Calculated properties

We ran r²SCAN on a NbWMo2C2(001) slab in No. 4 (12.1 Å thick layer) and found that its mean distance to the nearest neighbour is 2.090 Å, its distance between the film's outermost nuclei is 10.68 Å and its shortest distance between two atoms is 2.010 Å. When Ta4GeSi in No. 124 is calculated with PET-OMat-S (machine-learned potential) (remark: without LO-TO splitting), the top optical phonon is 418 cm⁻¹. When SrBe2P2 in No. 139 is calculated with r²SCAN, the hole mass (harmonic mean over directions) is 0.251 m_e. We ran r²SCAN on La2Pt2SiGe3 in No. 38 and found that its bulk modulus is 110 GPa.